Computed values

Si, Hᵢ-Oᵢ complex, charge 0, spin 1/2, about Cs symmetry, nucleus: Si with 4 Si at 2.34 to 2.36 Å, 5.67 Å from the atom with the most spin; r²SCAN on HSE06 geometries (remark: this charge is never the stable one; probably depends on the cell's size; the isotropic part lacks core polarization); isotropic ²⁹Si hyperfine coupling a -22.5 MHz; axial ²⁹Si hyperfine coupling b (A∥ = a + 2b) -0.46 MHz